Computed values

hydrogenated amorphous silicon carbide (a-SiC:H, 42 at.% H, Si40C44H60 cell), reaction Si-CH3 + HBr → Si-Br + CH4 of one molecule with one Si-CH3 bond, mean value for 3 representative bonds by r2SCAN+rVV10 (remark: barely checked against measurements; the glass is a bond-switching model; probably about 0.2 eV too low, to judge by coupled cluster on molecules) → relative TS energy ΔETS (w.r.t. the gas-phase reactant and guest-free glass) 1.53 eV, reaction barrier measured from the molecule's most stable state beside the bond 1.42 eV